First-principles data

crystal	symmetry	functional	remark	result
GaAl4P4As	R3m	r2SCAN	-	ρ$_{calc}$ 2.992 g/cm³; average distance from each atom to its closest neighbor 2.374 angstrom; cell parameter a 3.895 angstrom; unit-cell edge length c 47.72 angstrom; average distance from the As site to its 4 nearest neighbors 2.424 angstrom
LaMnTiGe$_2$	I$\bar{4}$m2, #119	r2SCAN	doubtful	longitudinal wave speed c$_L$ in a polycrystal 4.898 km/s; speed of sound (shear waves, polycrystal) 2.820 km/s; θ$_D$^el 342.6 K